First-principles data

crystal; space group; method; shortest distance from Si to its first shell of neighbours [Å]; longest distance from Si to its first shell of neighbours [Å]
Sc2Nb2Fe2SiGe3; Cm; r2SCAN; 2.235; 2.764
ordered Ge0.375Sn0.375Si0.25; Cm, no. 8; HSE06; 2.377; 2.622
ordered Sn0.45Ge0.15Si0.4; C2, no. 5; r2SCAN; 2.447; 2.614
ordered Ge3Sn0.5Si1.5C3; Pm, no. 6; HSE06; 1.900; 2.012
HP1-silicon disulfide; -; HSE06+D3; 2.121; 2.132
α-strontium metasilicate; -; r2SCAN; 1.593; 1.673
ordered Sn0.5Ge0.125Si0.375; Cm, no. 8; r2SCAN; 2.358; 2.693
Ge5Si5C2; Cm; r2SCAN; 1.979; 2.480
CrSi; P21/c; r2SCAN; 2.365; 3.012